Simulation summary

SnPbSi2O8 (#10) | PBE0 | calculated lowest direct band-gap energy E_dir: 3.297 eV